compound & space group & system & theory & remark & average electron effective mass [m0] & measured \\
\hline
monoclinic ordered Ga$_{0.5}$Al$_{0.5}$N & Cm & - & LDA & - & 0.26 & - \\
trigonal BaPbTeO$_6$ & P312 & - & PBEsol & - & 0.45 & - \\
triclinic BaAg$_2$SnSe$_3$Te & P1 & - & MS-B86bl & - & 0.50 & - \\
triclinic C$_{10}$H$_4$Cl$_5$NO$_2$S & P$\bar{1}$ & - & rVV10 & doubtful & 5.03 & - \\
trigonal BaMgAg$_2$V$_2$O$_8$ & P$\bar{3}$ & - & r2SCAN & - & 3.55 & - \\
cubic tungsten(VI) oxide & - & 20 GPa & r2SCAN & doubtful & 0.26 & WO3 (P21/c) at ambient pressure: electron mass 0.9 m_e (298 K, approximate value) \\
8H-silicon carbide & - & -0.8% (11$\bar{2}$0) biaxial strain & mBJ & - & 0.42 & unstrained SiC (phase not stated): electron mass 0.6 m_e \\
cinnabar (mercuric sulfide) & P3$_2$21 & 2 GPa & HSE06+D3 & doubtful: two programs disagree under rev-vdW-DF2 & 0.44 & HgS (β, F-43m) at ambient pressure: electron mass 0.028 m_e \\
monoclinic C$_2$H$_{12}$Ga$_2$N$_2$ & P2$_1$/c & 2 GPa & HSE06+D3(BJ) & - & 1.49 & - \\
La3Au3Sb4 & I-43d & - & PBEsol & - & 0.29 & - \\
orthorhombic ordered Mg$_{0.5}$Zn$_{0.5}$S & Pmc2$_1$ & -3.6% uniaxial deformation along [010] & TASK & - & 0.30 & - \\
monoclinic Li$_4$Nb$_4$SO$_7$ & Cm & +2.25% (001) biaxial strain & BEEF-vdW & doubtful & 1.34 & - \\
BaNiO2 & Cmcm & - & AK13 & - & 2.00 & - \\
trigonal Hf$_2$Sn$_3$S$_6$Se$_4$ & P3m1 & 3 GPa & LDA & - & 0.44 & - \\
Lu2S3 & R-3m & -1% biaxial strain in the (0001) plane & r2SCAN+D3(BJ) & - & 0.56 & - \\
triclinic C$_8$H$_{24}$N$_6$NiO$_4$ & P$\bar{1}$ & - & mBEEF & doubtful & 7.52 & - \\
rhombohedral Li$_4$CuCl$_5$ & R3m & - & r2SCAN & - & 0.51 & - \\
beta-beryllia & - & (100) plane strained biaxially by +3%, remaining dimensions unchanged & SCAN & - & 0.55 & - \\
octafluoronaphthalene (C$_{10}$F$_8$) & - & 0.5 GPa & r2SCAN+D3(BJ) & doubtful & 6.84 & - \\
alpha-cristobalite GeO2 & P41212 & - & PBEsol & - & 0.45 & - \\
cubic platinum pernitride & Pa$\bar{3}$ & - & r2SCAN+rVV10 & - & 0.58 & - \\
monoclinic ScInGaAlAs$_4$ & Pm & 1 GPa & r2SCAN & doubtful & 0.13 & - \\
trigonal Sr$_6$SbP$_5$ & P31m & - & r2SCAN & - & 0.30 & - \\
half-Heusler YNiSb & - & - & PBEsol & - & 0.76 & - \\